Calculated properties

r²SCAN predicts that an In atom (bonded to 5 O; 2.64 Å from the defect) at an O vacancy holding two H (charge +2; as one H on metal and a hydroxyl; the missing O was bonded to 2 Ga and 1 Zn; nearest metals Ga at 2.0 Å, Zn at 2.1 Å, Ga at 2.5 Å, Ga at 3.1 Å and In at 3.4 Å) in amorphous InGaZnO4 (remark: such values missed their lab check, which had only other elements; a learned potential made the glass) has a ¹¹⁵In NMR quadrupolar coupling parameter C_Q of 204 MHz and a quadrupolar asymmetry parameter η<sub>Q</sub> of 0.14. HSE06 on r2SCAN geometries predicts that an In atom (bonded to 5 O; to 6 O without the defect; 2.26 Å from the defect) at an O vacancy (charge +2; the missing O was bonded to 3 In; nearest metals In at 2.3 Å, In at 2.4 Å, In at 2.5 Å, In at 2.8 Å and Ga at 3.7 Å) in In-Ga-O in the amorphous phase (In:Ga at. ratio 3:1) (remark: such values missed their lab check, which had only other elements; a learned potential made the glass) has a ¹¹⁵In NMR quadrupolar coupling parameter C_Q of 263 MHz. r²SCAN predicts that an In atom (bonded to 6 O at 2.13 to 2.47 Å) in amorphous oxide with a metal composition of In:Ga:Zn = 4:1:1 (undefected host, quenched structure no. 1) (remark: such values missed their lab check, which had only other elements; a learned potential made the glass; the sign means little, as η is near 1) has a ¹¹⁵In NMR quadrupolar coupling parameter C_Q of 169 MHz and a quadrupolar asymmetry parameter η<sub>Q</sub> of 0.95. HSE06 on r2SCAN geometries predicts that an In atom (bonded to 6 O; 2.22 Å from the defect) at an O vacancy (charge +2; the missing O was bonded to 3 In and 1 Zn; nearest metals In at 2.2 Å, In at 2.2 Å, In at 2.4 Å, Zn at 2.9 Å and In at 3.6 Å) in amorphous oxide with a metal composition of In:Ga:Zn = 2:1:1 (remark: such values missed their lab check, which had only other elements; a learned potential made the glass; includes a lasting rearrangement of the glass) has a ¹¹⁵In NMR quadrupolar coupling parameter C_Q of -159 MHz. LAK on r2SCAN geometries gives an In atom (bonded to 5 O at 2.13 to 2.19 Å) in amorphous oxide with a metal composition of In:Ga:Zn = 3:1:2 (undefected host, quenched structure no. 6) (remark: such values missed their lab check, which had only other elements; a learned potential made the glass) a ¹¹⁵In NMR quadrupolar coupling parameter C_Q of 209 MHz. r²SCAN gives an In atom (bonded to 5 O; 3.86 Å from the defect) at interstitial H (charge +1; as a hydroxyl; nearest metals In at 2.6 Å, Zn at 2.6 Å, In at 2.7 Å, In at 3.1 Å and In at 3.2 Å) in In-Zn-O in the amorphous phase (In:Zn at. ratio 2:1) (remark: such values missed their lab check, which had only other elements; a learned potential made the glass; includes a lasting rearrangement of the glass) a ¹¹⁵In NMR quadrupolar coupling parameter C_Q of 390 MHz and a quadrupolar asymmetry parameter η<sub>Q</sub> of 0.88. HSE06 on r2SCAN geometries gives an In atom (bonded to 6 O; 3.98 Å from the defect) at an O vacancy (charge +2; the missing O was bonded to 3 In; nearest metals In at 2.5 Å, In at 2.9 Å, In at 3.2 Å, In at 3.6 Å and In at 3.8 Å) in In<sub>2</sub>O<sub>3</sub> with an amorphous structure (remark: such values missed their lab check, which had only other elements; a learned potential made the glass; includes a lasting rearrangement of the glass) a ¹¹⁵In NMR quadrupolar coupling parameter C_Q of -333 MHz. r²SCAN gives an In atom (bonded to 6 O; 2.76 Å from the defect) at interstitial H (charge -1; as H on metal; nearest metals Zn at 1.6 Å, In at 1.9 Å, Zn at 2.4 Å, Zn at 2.7 Å and In at 2.8 Å) in In-Zn-O in the amorphous phase (In:Zn at. ratio 1:1) (remark: such values missed their lab check, which had only other elements; a learned potential made the glass; usually not the lowest form at this charge) a ¹¹⁵In NMR quadrupolar coupling parameter C_Q of -207 MHz and a quadrupolar asymmetry parameter η<sub>Q</sub> of 0.58. HSE06 on r2SCAN geometries gives an In atom (neighbours O at 2.16, 2.20, 2.24, 2.24 and 2.27 Å; H at 1.90 Å; nearest metal In at 3.27 Å; 1.9 Å from the defect) at an O vacancy holding two H (charge +2; as one H on metal and a hydroxyl; the missing O was bonded to 4 In; nearest metals In at 2.1 Å, In at 2.2 Å, In at 2.3 Å, In at 2.6 Å and In at 3.6 Å) in In-Ga-O in the amorphous phase (In:Ga at. ratio 2:1) (remark: such values missed their lab check, which had only other elements; a learned potential made the glass) a ¹¹⁵In NMR quadrupolar coupling parameter C_Q of 81 MHz and a quadrupolar asymmetry parameter η<sub>Q</sub> of 0.49. LAK on r2SCAN geometries predicts that an In atom (bonded to 6 O at 2.12 to 2.30 Å) in amorphous oxide with a metal composition of In:Ga:Zn = 1:1:2 (undefected host, quenched structure no. 6) (remark: such values missed their lab check, which had only other elements; a learned potential made the glass) has a ¹¹⁵In NMR quadrupolar coupling parameter C_Q of -128 MHz.